Calculated properties

| Compound | Space group | System | Functional | Remark | Result |
|---|---|---|---|---|---|
| Ba–Hf pair (neutral atoms, isolated) | - | lowest-energy state found, separate α and β spatial orbitals | scalar-relativistic r2SCAN | - | ⟨S²⟩ value at R = 2.6 Å 6.08 |
| Si$_{32}$P$_4$O$_{74}$ model of phosphosilicate glass with one phosphorus atom per eight silicon atoms | - | reaction Si-O + HF → Si-F + H-O of one molecule with one Si-O bond, single typical site: bond length 1.62 Å, Si under attack with 4 O neighbors, departing O with 2 Si neighbors and a bond angle of 148° | r2SCAN+rVV10 | this method missed its lab check on reaction energies; the glass is a bond-switching model | Δ$_r$G at 25 °C and gas partial pressures of 1 bar each 0.61 eV; Δ$_r$G at 400 °C and gas partial pressures of 1 bar each 1.17 eV; Δ$_r$G at 900 °C and gas partial pressures of 1 bar each 1.89 eV |
| SiH3N(C(CH3)(NCH3))(CH3) adsorbed on Si-terminated MnP-type RhSi(011) (axes b < a < c) | - | - | r2SCAN+rVV10//rev-vdW-DF2 | the same calculation in rev-vdW-DF2 missed its lab check on binding energies; some starts fell apart, so it may be short-lived | adsorption free energy in the harmonic approximation at 200 °C and 10 Pa -0.38 eV; adsorption free energy in the harmonic approximation at 300 °C and 10 Pa -0.08 eV; adsorption free energy in the harmonic approximation at 400 °C and 10 Pa 0.21 eV |
| Cu$_4$BaAs$_2$ | No. 166 | r2SCAN-relaxed structure | HSE06 hybrid DFT | - | ρ₀λ product along a (constant mean free path approximation) 41.0 ×10⁻¹⁶ Ω m²; ρ₀λ product along c (constant mean free path approximation) 58.2 ×10⁻¹⁶ Ω m²; ρλ product (constant mean free path, from the direction-averaged conductivity) 45.5 ×10⁻¹⁶ Ω m² |